At the r²SCAN level, MgCdZn₃Se₅ (Imm2, #44) shows a lattice constant a of 4.096 Å, a unit cell dimension b of 4.097 Å, a cell length c of 29.28 Å, a ρ of 4.919 g/cm^3, a mean nearest-neighbour distance of 2.493 Å and a minimum nearest-neighbour distance of 2.464 Å.
At the GGA-PBEsol level, Li₃AuS₂ (010) (Ibam, #72) (16.9 Å film) shows a calculated band gap of 1.96 eV.
At the CHGNet 0.3.0+D3(BJ) (machine-learned potential) level, a two-dimensional structure of MoSSe (Pnma, #62) (4 layers) shows a cleavage energy of 0.52 J/m^2.
At the GGA-PBEsol level, ZnCdRh₄O₈ (F4̄3m, #216) shows a formation energy from the elements of -0.95 eV/atom.
At the r²SCAN level, the (10-10) surface of YPtGa (P-62m) (6.3 Å film) shows a surface energy of 1.57 J/m^2.
At the r²SCAN level, the neutral silicon self-interstitial in Co₃V₂Si₄ (P3̄m1, #164) (36-atom cell, from the pure elements) (remark: doubtful: it includes the strain energy of another functional's geometry) shows a formation energy E_f of -1.70 eV.
According to GGA-PBEsol, a cadmium-on-calcium substitution in 6R-CaSi₂ (1 in 8) has a near-Fermi-level density of states (DOS, window half-width ≈ 0.4 eV) of 0.217 states/eV per atom.
At the r²SCAN+rVV10 level, a slab cut parallel to the (100) plane of HfO₂ (about 10 Å thick, with Se for the outermost O) shows an ionization energy of 5.60 eV.